Calculated properties

transition-state theory on ωB97M(2)//PBE0-D3(BJ) run on gas-phase reaction GeH3(SH) → GeH2 + H2S (remark: not checked against measurements) finished: log10 k∞ (s⁻¹) at 200 °C = -10.4, log10 k∞ (s⁻¹) at 300 °C = -6.2, log10 k∞ (s⁻¹) at 400 °C = -3.2
r²SCAN on r²SCAN+rVV10 geometries run on lutetium substituting for gallium at the 180-degree domain wall on (10-10) in wurtzite GaN, inversion boundary IDB* with zigzag structure, defect with q = 0, periodic wall area 99 Å² per defect, wall moved without bending (remark: not checked against measurements) finished: barrier to the wall stepping through the defect in the more favorable direction = 3.348 eV, harder-direction activation barrier for a domain-wall step across the defect = 3.486 eV, overall barrier to wall passage through the defect, lower-barrier direction = 3.504 eV, E_a for domain-wall motion past the defect (overall, hard direction) = 3.521 eV, activation energy for motion of an equal area of pristine domain wall = 3.418 eV
GGA-PBEsol run on m-zirconia, Ru_i migration, path: the lowest for long-range travel within one plane, charge +1 (remark: a rival form or path lies close; the supercell may bias an open shell's anisotropy; not checked against measurements) finished: biaxial strain sensitivity of the activation energy for migration, (001) plane, tension positive = -62 meV/%, slope of the hopping barrier versus tensile strain for uniaxial loading along [100] = 103 meV/%
r²SCAN+rVV10//rev-vdW-DF2 run on Me-amd overlayer on the mixed Co/Si-terminated (100) face of CoSi, 1.17 nm² cell, Me-amd: N,N'-dimethylacetamidinate (remark: not checked against measurements; the slab's lower magnetic state isn't used) finished: E_f/adsorbate (mean) at 0.9 per nm², gas references CH4, NH3 and H2 = 2.80 eV, E_f/adsorbate (mean) at 1.7 per nm², gas references CH4, NH3 and H2 = 2.84 eV, E_f/adsorbate (mean) at 2.6 per nm², gas references CH4, NH3 and H2 = 2.87 eV, E_f/adsorbate (mean) at 3.4 per nm², gas references CH4, NH3 and H2 = 3.20 eV
rev-vdW-DF2 run on reaction cyclo[CCHCHCHCHCH]* → cyclo[CCCHCHCHCH]* + H* on Si-terminated hexagonal MoSi2(10-11) finished: C-H bond length in the transition state (breaking bond) = 1.46 Å, rigid-slab imaginary frequency at the first-order saddle point, given as a positive number = 858 cm-1, q_Bader(ads) at the TS = -1.07 e, zero-point energy correction to the forward activation energy = -0.18 eV
rev-vdW-DF2//r²SCAN+rVV10 run on otherwise hydrogen-terminated Ge(110) surface, reaction SiH3* → SiH* + H2(g) (elimination from an adsorbed fragment; the group's H leaves with one of its own H atoms) at two bonded surface atoms (Ge-SiH3 and Ge-H), slab model with a 1.36 nm² lateral cell (remark: not checked against measurements; the saddle covers only part of the step) finished: E_a = 2.03 eV, energy barrier of the reverse surface reaction, from adsorbed products = 0.48 eV
RPBE//rev-vdW-DF2 run on Mo(CH2CHCH2) adsorbed on the Mo(111) surface (remark: the same calculation in rev-vdW-DF2 missed its lab check) finished: formation energy with Mo(s), CH4(g) and H2(g) as reference states = 2.46 eV
GGA-PBEsol run on L12-ordered Au3Cu, crystal structure from r2SCAN finished: ⟨v_F⟩ = 10.7 ×10⁵ m/s